First-principles data

CH4 adsorbed on the CH3-precovered Si-terminated NbSi2(10-12) surface (7.8 CH3/nm²), surface cell area 1.53 nm² by RPBE//rev-vdW-DF2 (remark: the same calculation in rev-vdW-DF2 missed its lab check on clean surfaces; the surface itself rearranges; may include a further rebuilding of the surface) -> adsorption energy E_ads (negative = bound) 0.08 eV, change in E_ads with respect to the pristine surface (positive = less strongly bound) 0.03 eV
fluorinated (-111) surface of monoclinic HfO2 with 18.3 F atoms per nm², N atom (bonded to 2 C and Si, and to Hf of the surface; one of 2 alike) of intact adsorbed SiH(NMe2)3, coverage 0.76 × 10¹⁴ cm⁻² by r2SCAN on r2SCAN+rVV10 geometries (remark: the surface is metastable, as it has a lower form; a bond of the surface opens) -> ground-state Bader charge of N -1.52 e, Bader charge on core-ionised N, counting the hole's positive charge -1.32 e, increase in the adsorbate's Bader electron population with the core hole (an overestimate of the charge transfer) 0.13, initial-state ΔBE(N 1s) range across like atoms (max − min) 0.30 eV
amorphous ternary oxide containing indium and gallium in a mole ratio of 1 to 5, O atom (neighbours Ga at 1.84 Å (which has 4 O), Ga at 1.89 Å (4 O), In at 2.20 Å (5 O); 2.44 Å from the defect) at an O vacancy (charge +2; the missing O was bonded to 3 Ga; nearest metals Ga at 2.1 Å, Ga at 2.6 Å, Ga at 2.7 Å, Ga at 3.1 Å and Ga at 3.4 Å), 1 eV line broadening, absolute energy scale set by the measured peak of ZnO by r2SCAN with a full core hole (remark: not checked against measurements; a learned potential made the glass; includes a lasting rearrangement of the glass) -> O K-edge σ_abs at peak 1 of 3 1.63 Mb, X-ray absorption cross-section σ at the 2nd of 3 O K-edge peaks 0.88 Mb, O K-edge XANES peak cross-section (peak 3 of 3) 0.42 Mb
(001)-(2×1) surface of Si, clean away from the reaction site, reaction GeH3* → GeH2* + H* (decomposition of an adsorbed fragment; the group's H moves to a surface Si atom that is three or more bonds from its site) at the two atoms of one dimer (Si-GeH3 and Ge-H), 2.36 nm² surface cell by r2SCAN+rVV10 (remark: this method missed its lab check on barriers; a bare dimer is flat rather than buckled in some state; a lower path may exist; a spin crossing wasn't calculated; a structure isn't fully relaxed; may be too high, as neighbouring dimers tilt alike at a saddle) -> Ea 0.73 eV, energy barrier of the reverse step 0.41 eV